aqueous-phase scission of the silicon–germanium bond in SiH2F-GeH3 (a molecular model for SiGe) by the HF2⁻ ion, 3 further explicit waters, etchant at 1 mol/L, associative path; PBE0-D3(BJ)/SMD//B3LYP-D4 (remark: this method missed its lab check; in ωB97M-V/SMD it lies below a neighboring minimum, so is no barrier from that side); Gibbs free energy of the fourth transition state (2 H transfers) relative to the separated reactants at 25 °C 26.2 kJ/mol
aqueous cleavage of the Si-O bond of SiF3-OSO2OH (a cluster model of SiO2 in sulfuric acid) by F⁻, 3 further explicit waters, etchant at 1 mol/L, associative path; PBE0-D3(BJ)/SMD//B3LYP-D4 (remark: this method missed its lab check); free energy of the Si–O bond-breaking transition state TS4 relative to the isolated reactants at 25 °C -102.8 kJ/mol; free energy of the product complex with respect to the isolated reactants at 25 °C -135.4 kJ/mol
aqueous cleavage of the Si-O bond of SiF3-OB(OH)3⁻ (a cluster model of borosilicate glass) by water, 3 further explicit waters, in pure water, associative path; PBE0-D3(BJ)/SMD//B3LYP-D4 (remark: this method missed its lab check; no saddle was found, so a constrained structure stands in for it); free energy of the Si–O bond-breaking transition state TS4 relative to the isolated reactants at 25 °C 20.2 kJ/mol
the aqueous cleavage of the Si-N bond of Si(NH2)(OH)2-N(SiH3)2 (a cluster model of silicon nitride) by HF2⁻, 3 further explicit waters, etchant at 1 mol/L, associative path; PBE0-D3(BJ)/SMD//B3LYP-D4 (remark: this method missed its lab check); free energy of the Si–N bond-breaking transition state TS4 relative to the isolated reactants at 25 °C 44.5 kJ/mol; free energy of the product complex with respect to the isolated reactants at 25 °C -42.4 kJ/mol